DFT results

SmBi3O6 (R-3); DFT-r2SCAN (remark: 4f moments left out); magnetic moment 0.00 μB/atom
Mg3MnNi8 (R3m); DFT-r2SCAN; shear modulus 73 GPa; Young's modulus 187 GPa
BaSr(O2)2 (C2/m), (100) surface; DFT-r2SCAN; semilocal electron affinity 1.32 eV; semilocal ionisation energy 4.61 eV
CsScO2 (Fd-3m), (331)-oriented surface; DFT-r2SCAN (remark: perhaps lowered by a distortion); surface energy 0.78 J/m2